## wurtzite-type AlN with boron substituted on 2.08% of the cation sites, relaxed lattice parameters and positions (zero stress), one Al47BN48 SQS, no configurational averaging
DFT-r2SCAN results
longitudinal sound speed along c at open circuit: 11.22 km/s

## wurtzite-type ZnO with calcium substituted on 25% of the cation sites, relaxed lattice parameters and positions (zero stress), one Zn36Ca12O48 SQS, no configurational averaging
r2SCAN+rVV10 results
remark: not checked against measurements
longitudinal sound speed along c at open circuit: 5.95 km/s

## wurtzite ZnO with 8.33% Li and 8.33% Ga on the cation sublattice, relaxed lattice parameters and positions (zero stress), one Zn40Li4Ga4O48 SQS, no configurational averaging
DFT-r2SCAN results
remark: not checked against measurements
longitudinal sound speed along c at open circuit: 6.18 km/s

## wurtzite AlN with Hf on 6.25% of the cation sites and compensating vacancies on 2.08% of the cation sites, (0001) film at +2% biaxial strain, one quasi-random Al44Hf3N48 cell
r2SCAN+rVV10 results
remark: not checked against measurements
longitudinal sound speed along c at open circuit: 9.17 km/s

## wurtzite-type Al0.67Sc0.33N with gallium substituted on 8.33% of the cation sites, relaxed lattice parameters and positions (zero stress), one Al28Sc16Ga4N48 SQS, no configurational averaging
DFT (LDA) results
longitudinal sound speed along c at open circuit: 8.27 km/s

## wurtzite-type BeO with zinc substituted on 16.7% of the cation sites, relaxed lattice parameters and positions (zero stress), one Be40Zn8O48 SQS, no configurational averaging
DFT-HSE06 results
remark: not checked against measurements
longitudinal sound speed along c at open circuit: 10.42 km/s

## wurtzite AlN with La on 8.33% of the cation sites, (0001) film at -2% biaxial strain, one quasi-random Al44La4N48 cell
DFT-PBEsol results
remark: not checked against measurements
longitudinal sound speed along c at open circuit: 9.76 km/s

## wurtzite GaN with Sc on 12.5% of the cation sites, stress-free, one quasi-random Ga42Sc6N48 cell
DFT-HSE06 results
remark: not checked against measurements
longitudinal sound speed along c at open circuit: 7.76 km/s

## wurtzite GaN with Sc on 25% of the cation sites, (0001) film at +1% biaxial strain, one quasi-random Ga36Sc12N48 cell
DFT-r2SCAN results
remark: not checked against measurements
longitudinal sound speed along c at open circuit: 7.20 km/s

## Be/O co-substituted wurtzite GaN (8.33% of cation sites Be, 8.33% of anion sites O), relaxed lattice parameters and positions (zero stress), one Ga44Be4N44O4 SQS, no configurational averaging
r2SCAN+rVV10 results
remark: not checked against measurements
longitudinal sound speed along c at open circuit: 8.22 km/s

## wurtzite Al0.75Sc0.25N with Mg on 2.08% of the cation sites and Hf on 2.08% of the cation sites, stress-free, one quasi-random Al34Sc12HfMgN48 cell
r2SCAN+rVV10 results
longitudinal sound speed along c at open circuit: 9.02 km/s

## wurtzite AlN with 33.3% Mg and 16.7% V on the cation sublattice, relaxed lattice parameters and positions (zero stress), one Al24Mg16V8N48 SQS, no configurational averaging
r2SCAN+rVV10 results
longitudinal sound speed along c at open circuit: 8.47 km/s

## wurtzite GaN with 4.17% Li and 4.17% P on the cation sublattice, relaxed lattice parameters and positions (zero stress), one Ga44Li2P2N48 SQS, no configurational averaging
DFT-r2SCAN results
remark: not checked against measurements
longitudinal sound speed along c at open circuit: 8.08 km/s

## wurtzite-type GaN with yttrium substituted on 4.17% of the cation sites, relaxed lattice parameters and positions (zero stress), one Ga46Y2N48 SQS, no configurational averaging
DFT-PBEsol results
remark: not checked against measurements
longitudinal sound speed along c at open circuit: 7.66 km/s

## wurtzite-type Al0.83Sc0.17N with gadolinium substituted on 4.17% of the cation sites, relaxed lattice parameters and positions (zero stress), one Al38Sc8Gd2N48 SQS, no configurational averaging
DFT-PBEsol results
longitudinal sound speed along c at open circuit: 8.93 km/s

## wurtzite AlN with Ca on 16.7% of the cation sites and Zr on 16.7% of the cation sites, (0001) film at -3% biaxial strain, one quasi-random Al32Ca8Zr8N48 cell
DFT-PBEsol results
remark: not checked against measurements
longitudinal sound speed along c at open circuit: 8.57 km/s